DFT results

With r2SCAN+rVV10, we obtain for Hf-terminated SrHfO3(010) covered by Pt(001) a spacing of 2.13 Å. With r2SCAN+rVV10, we obtain for polar orthorhombic hafnia-type ZrO2(210) covered by Au(001) a spacing of 2.04 Å. Calculations on TiO2-terminated SrTiO3(001) covered by NiAl(110) with r2SCAN+rVV10 yield a spacing of 2.05 Å. With r2SCAN+rVV10, we obtain for Ti-terminated CaTiO3(010) covered by Cu(111) a spacing of 1.93 Å. Calculations on β-gallia-type Al2O3(100) covered by Mo(110) with r2SCAN+rVV10 yield a spacing of 2.40 Å. With r2SCAN+rVV10, we obtain for In(101) on LiTaO3(10−10) (lithium niobate structure) a spacing of 2.11 Å. With r2SCAN+rVV10, we obtain for VN(001) covered by Ni(001) a spacing of 1.98 Å. Calculations on La2SiO5(100) covered by Ir(111) with r2SCAN+rVV10 yield a spacing of 2.22 Å. Calculations on Au(111) on SrSnO3(001) (orthorhombic perovskite structure) with r2SCAN+rVV10 yield a spacing of 2.17 Å. With r2SCAN+rVV10, we obtain for CaO(001) covered by Pb(001) a spacing of 2.98 Å. Calculations on K-terminated KMgF3(001) covered by Cu(111) with r2SCAN+rVV10 yield a spacing of 3.14 Å. Calculations on Ag(111) on HfO2(210) (polar orthorhombic hafnia structure) with r2SCAN+rVV10 yield a spacing of 2.07 Å. With r2SCAN+rVV10, we obtain for corundum-type Al2O3(0001) covered by Rh(111) a spacing of 2.17 Å. Calculations on Hf-terminated SrHfO3(010) covered by Pd(111) with r2SCAN+rVV10 yield a spacing of 2.13 Å. With r2SCAN+rVV10, we obtain for HfC(110) covered by Al(111) a spacing of 1.96 Å. With r2SCAN+rVV10, we obtain for quartz-type GeO2(0001) covered by Pt(111) a spacing of 3.01 Å. Calculations on baddeleyite-type ZrO2(111) covered by NiAl(110) with r2SCAN+rVV10 yield a spacing of 1.67 Å. Calculations on LaAlO3(10−10) covered by Mo(110) with r2SCAN+rVV10 yield a spacing of 1.51 Å. Calculations on TeO2(101) covered by Cu(111) with r2SCAN+rVV10 yield a spacing of 2.02 Å. With r2SCAN+rVV10, we obtain for polar orthorhombic hafnia-type ZrO2(210) covered by W(110) a spacing of 1.88 Å. Calculations on anatase-type TiO2(101) covered by Ag(111) with r2SCAN+rVV10 yield a spacing of 2.26 Å. Calculations on Pd(001) on BaF2(111) (fluorite structure) with r2SCAN+rVV10 yield a spacing of 2.29 Å. With r2SCAN+rVV10, we obtain for Sr-terminated SrHfO3(101) covered by Ni(001) a spacing of 2.25 Å. Calculations on B2O3(01−11) covered by Bi(0001) with r2SCAN+rVV10 yield a spacing of 3.04 Å. Calculations on baddeleyite-type HfO2(001) covered by NiAl(110) with r2SCAN+rVV10 yield a spacing of 1.76 Å. With r2SCAN+rVV10, we obtain for Li2O(111) covered by Ir(111) a spacing of 2.50 Å. Calculations on YOF(0001) covered by Cu3Au(111) with r2SCAN+rVV10 yield a spacing of 2.71 Å. Calculations on CaF2(111) covered by CuPd(110) with r2SCAN+rVV10 yield a spacing of 2.35 Å. With r2SCAN+rVV10, we obtain for AlF3(11−20) covered by Al3Sc(111) a spacing of 2.05 Å. With r2SCAN+rVV10, we obtain for corundum-type Al2O3(11−20) covered by Pt3Sn(111) a spacing of 2.28 Å. With r2SCAN+rVV10, we obtain for YVO4(110) covered by W(110) a spacing of 1.39 Å. With r2SCAN+rVV10, we obtain for ZnTiO3(10−14) covered by Rh(111) a spacing of 1.73 Å.